HISS run on tetragonal UNi2P2 (I4/mmm, tetragonal), neutral antisite P on the Ni sublattice, 25-atom supercell finished: density of states within about 0.4 eV of the Fermi level = 0.357 states/eV per atom, spin polarisation near the Fermi level = -5.50 %, net spin moment of the cell = 12.11 μB, largest spin moment on one atom = 1.967 μB
r2SCAN+SOC run on cubic Mg2YAg (F-43m, cubic), neutral antisite Y on the Mg sublattice (next to 4 Mg and 4 Y), 32-atom cell, chemical potentials of the pure elements (remark: doubtful: it includes the strain energy of another functional's geometry) finished: formation energy = 0.9 eV
AM05 run on trigonal Ba2Zn6Sn3 (P31m, trigonal) finished: density of states within about 0.4 eV of the Fermi level = 0.261 states/eV per atom
r2SCAN meta-GGA run on Ag6InAl (P4/mmm), Pt substituting for Ag (next to 8 Ag, 2 Al and 2 In), 1 in 24 finished: density of states within about 0.4 eV of the Fermi level = 0.308 states/eV per atom
HSE06 hybrid DFT run on rhombohedral Ti3Rh4Au (R-3m, rhombohedral), (10-10) facet, slab thickness = 5.0 Å (remark: doubtful: it includes the strain energy of another functional's geometry) finished: surface energy = 2.0 J/m2
PET-OMat-S (machine-learned potential) run on monoclinic Ga4Al4N7P (Cm, monoclinic), neutral P interstitial, 32-atom cell, chemical potentials of the pure elements finished: formation energy = 4.8 eV
DFT (PBEsol) run on cubic BaPdGe (P2_13, cubic) finished: Poisson's ratio (Hill average) = 0.354, longitudinal speed of sound in a polycrystal = 3.644 km/s, transverse speed of sound in a polycrystal = 1.730 km/s, elastic Debye temperature = 197.0 K
r2SCAN+SOC run on monoclinic Mo5Ag (P2/m, monoclinic) (remark: doubtful: it includes the strain energy of another functional's geometry) finished: formation energy = 0.2 eV/atom
DFT (PBEsol) run on tetragonal CoPt2Ni (I4/mmm, tetragonal), (100) facet, slab thickness = 9.4 Å finished: work function = 5.3 eV
r2SCAN+D3(BJ) run on rhombohedral Sc6IrO12 (R-3, rhombohedral) finished: volume = 11 Å³/atom
HSE06 hybrid DFT run on LaYO2Te (I4mm) finished: shear modulus (Hill average) = 32.88 GPa, Young's modulus (Hill average) = 86.51 GPa, elastic constant C11 = 174.5 GPa, elastic constant C12 = 41.50 GPa, elastic constant C13 = 39.99 GPa, elastic constant C33 = 120.9 GPa
r2SCAN meta-GGA run on tetragonal ZrGeO4 (zirconium germanate) (I4_1/amd, tetragonal), (110) facet, slab thickness = 9.5 Å finished: electron affinity = 3.8 eV
BLYP run on tetragonal Mg4ZnSe5 (I-4m2, tetragonal), (100) facet, slab thickness = 4.1 Å (remark: doubtful: it includes the strain energy of another functional's geometry) finished: surface energy = 0.3 J/m2
DFT (PBEsol) run on orthorhombic Zn2CdHgAs8 (C222, orthorhombic) finished: highest zone-centre vibration of the computed cell = 255.7 cm⁻¹, energy of mixing from ZnCdAs4 and ZnHgAs4 in the F222 structure = 0.343 meV/atom
r2SCAN meta-GGA run on CsCl-type PdCu, Hf replacing Cu, on 1 of 16 sublattice sites finished: lattice constant a = 3.001 Å, mean distance from the doped site to its 8 nearest neighbours = 2.640 Å, change in volume per atom = 1.815 %
r2SCAN meta-GGA run on triclinic In2SbAsS6Se2 (P1, triclinic) finished: formation energy = -0.3 eV/atom
r2SCAN+rVV10 run on spinel ZnGa2O4 (Fd-3m), Pb substituting for Ga, 1 in 8 finished: substitution energy = 4.8 eV
N12 run on La4Te3S (R-3m) (remark: doubtful: it includes the strain energy of another functional's geometry) finished: formation energy = -1.6 eV/atom
HISS+SOC run on hexagonal HfZrB4 (P6/mmm, hexagonal), (11-20) facet, slab thickness = 7.9 Å finished: density of states within about 0.2 eV of the Fermi level = 0.255 states/eV per atom
vdW-DF-C09 run on rhombohedral Sb3Te2 (R-3m, rhombohedral), (10-11) facet, slab thickness = 10.9 Å (remark: doubtful: it includes the strain energy of another functional's geometry) finished: surface energy = 0.6 J/m2
DFT (PBEsol) run on trigonal BaAl2Ti2O8 (P-3, trigonal) finished: bulk modulus = 77 GPa
r2SCAN meta-GGA run on rhombohedral InGaZnO4 (IGZO) (R3m, rhombohedral), Zr replacing Zn, on 1 of 7 sublattice sites finished: lattice constant a = 3.332 Å, lattice constant c = 26.16 Å, mean distance from the doped site to its 4 nearest neighbours = 1.999 Å, change in volume per atom = 2.849 %
PET-OMat-S (machine-learned potential) run on tetragonal Ca2InGa3Al4 (P-4m2, tetragonal), neutral Ga vacancy (4-fold site), 40-atom cell, chemical potentials of the pure elements finished: formation energy = 0.7 eV
r2SCAN meta-GGA run on tetragonal Ta3W4Cr (P4/mmm, tetragonal), vanadium replacing W (14-fold site), on 1 of 16 sublattice sites finished: density of states within about 0.4 eV of the Fermi level = 0.619 states/eV per atom
DFT (PBEsol) run on Ba3Au2Ge4, (001) slab, around 9 Å in thickness, indices relative to the ordered structure's axes, outermost Ba exchanged for Ca finished: mean distance to the nearest neighbour = 2.742 Å, height between the outermost atoms = 6.517 Å, distance from a replaced site to the nearest atom of the rest of the film = 3.130 Å
DFT (PBEsol) run on Mg15Si (P-6m2), neutral Mg vacancy (site 4 of 5), 48-atom cell, Si-rich finished: formation energy = 0.7 eV
DFT (PBEsol) run on Sr2MgZn, (110) film, about 14 Å thick (on the ordered crystal's own axes) finished: lattice constant a = 5.480 Å, lattice constant b = 8.377 Å, mean distance to the nearest neighbour = 3.306 Å, height between the outermost atoms = 11.10 Å
AM05 run on tetragonal WMo2Al (P4_2/mmc, tetragonal) (remark: doubtful: it includes the strain energy of another functional's geometry) finished: formation energy = -0.2 eV/atom
DFT (PBEsol) run on Pt2GeSi (Pmc21), (100) surface, 9.1 Å film finished: density of states within about 0.2 eV of the Fermi level = 0.377 states/eV per atom
mBEEF run on orthorhombic In7GaP4As4 (Pmm2, orthorhombic) finished: theoretical widest gap near the Fermi level = 0.601 eV, theoretical gap between filled and empty levels = 0.601 eV
DFT (PBEsol) run on orthorhombic Sc5PAs4 (Immm, orthorhombic) finished: formation energy = -1.4 eV/atom
DFT-LDA run on Ta4AlC3 MAX phase finished: density of states within about 0.4 eV of the Fermi level = 0.308 states/eV per atom